r²SCAN gives HfAuAl in F-43m an E_f of -0.6 eV/atom.
r2SCAN+rVV10 shifted to the HSE06 gap predicts that RbHg2InS4 in I222 has a zero-frequency electronic refractive index of 2.29, an ε_∞ of 5.25, an optical constant n at 589 nm of 2.42, a double refraction at long wavelengths of 0.367, an optical birefringence at 589 nm of 0.434 and an Abbe no. of 13.